DFT results

[r2SCAN+rVV10] Mg2Ga2Se2S3 in P-3m1, at a temperature of 600 K: 50% thermal conductivity accumulation frequency = 65 1/cm, 90% thermal conductivity accumulation frequency = 132 1/cm
[DFT (r2SCAN)] MgCd2O3 in Cc, at a temperature of 300 K: 50% thermal conductivity accumulation frequency = 44 1/cm, 90% thermal conductivity accumulation frequency = 105 1/cm
[DFT (r2SCAN)] SrAlON in Pca21, at a temperature of 600 K: 50% thermal conductivity accumulation frequency = 68 1/cm, 90% thermal conductivity accumulation frequency = 498 1/cm
[DFT (r2SCAN)] Zn2GaCr3Se8 in R-3m, at a temperature of 300 K: 50% thermal conductivity accumulation frequency = 41 1/cm, 90% thermal conductivity accumulation frequency = 114 1/cm
[DFT (r2SCAN)] Sr6ScAl(BO3)6 in R-3, at 600 K: 50% thermal conductivity accumulation frequency = 61 1/cm, 90% thermal conductivity accumulation frequency = 178 1/cm
[DFT (r2SCAN)] Mg2ScTaO6 in R3, at 600 K: 50% thermal conductivity accumulation frequency = 71 1/cm, 90% thermal conductivity accumulation frequency = 196 1/cm
[DFT (r2SCAN)] AgSnO(PO4) in C2/c, at a temperature of 300 K: 50% thermal conductivity accumulation frequency = 73 1/cm, 90% thermal conductivity accumulation frequency = 264 1/cm
[r2SCAN+U+rVV10] iron(III) bromide in R-3, at a temperature of 300 K: 50% thermal conductivity accumulation frequency = 36 1/cm, 90% thermal conductivity accumulation frequency = 90 1/cm
[DFT (r2SCAN)] SrZrSi2O7 in P21/c, at 300 K: 50% thermal conductivity accumulation frequency = 53 1/cm, 90% thermal conductivity accumulation frequency = 164 1/cm
[DFT (r2SCAN)] La3AlVS7 in P63, at a temperature of 600 K: 50% thermal conductivity accumulation frequency = 38 1/cm, 90% thermal conductivity accumulation frequency = 121 1/cm
[r2SCAN+U] FeH2P2O7 in C2/c, at 600 K: 50% thermal conductivity accumulation frequency = 65 1/cm, 90% thermal conductivity accumulation frequency = 247 1/cm
[r2SCAN+U+rVV10] CsNiI3 in P63/mmc, at a temperature of 300 K: 50% thermal conductivity accumulation frequency = 29 1/cm, 90% thermal conductivity accumulation frequency = 82 1/cm
[DFT (r2SCAN)] Li2O2 in P-6m2, at 300 K: 50% thermal conductivity accumulation frequency = 158 1/cm, 90% thermal conductivity accumulation frequency = 319 1/cm
[r2SCAN+U] Co5RhO8 in R-3m, at a temperature of 300 K: 50% thermal conductivity accumulation frequency = 92 1/cm, 90% thermal conductivity accumulation frequency = 230 1/cm
[r2SCAN+U] columbite-type NiV2O6 in Pbcn, at 300 K: 50% thermal conductivity accumulation frequency = 81 1/cm, 90% thermal conductivity accumulation frequency = 215 1/cm
[r2SCAN+U] Mg6NiMnO8 in P4/mmm, at a temperature of 600 K: 50% thermal conductivity accumulation frequency = 90 1/cm, 90% thermal conductivity accumulation frequency = 301 1/cm
[r2SCAN+U] Co10Ge3O16 in R-3m, at 600 K: 50% thermal conductivity accumulation frequency = 83 1/cm, 90% thermal conductivity accumulation frequency = 166 1/cm
[DFT (r2SCAN)] Gd2NCl3 in Pbcn, at a temperature of 300 K: 50% thermal conductivity accumulation frequency = 51 1/cm, 90% thermal conductivity accumulation frequency = 422 1/cm
[r2SCAN+U] MnTi(BO3)2 in R-3, at 300 K: 50% thermal conductivity accumulation frequency = 101 1/cm, 90% thermal conductivity accumulation frequency = 248 1/cm
[DFT (r2SCAN)] double perovskite strontium yttrium niobate, at a temperature of 600 K: 50% thermal conductivity accumulation frequency = 59 1/cm, 90% thermal conductivity accumulation frequency = 221 1/cm
[r2SCAN+rVV10] silicon monotelluride in Cmc21, at a temperature of 600 K: 50% thermal conductivity accumulation frequency = 59 1/cm, 90% thermal conductivity accumulation frequency = 227 1/cm
[r2SCAN+rVV10] BiSb3Te6 in R3m, at a temperature of 300 K: 50% thermal conductivity accumulation frequency = 27 1/cm, 90% thermal conductivity accumulation frequency = 94 1/cm
[DFT (r2SCAN)] Ga5As3S3 in Pmm2, at 600 K: 50% thermal conductivity accumulation frequency = 45 1/cm, 90% thermal conductivity accumulation frequency = 102 1/cm
[DFT (r2SCAN)] SnGe2Si in I-42d, at a temperature of 300 K: 50% thermal conductivity accumulation frequency = 46 1/cm, 90% thermal conductivity accumulation frequency = 102 1/cm